1. Ru7Co in P-6m2: PBEsol average DOS within approximately ±0.2 eV of the Fermi level 0.869 states/eV per atom, near-EF spin polarization -1.80 %, largest local magnetic moment (spin contribution) 1.073 Bohr magnetons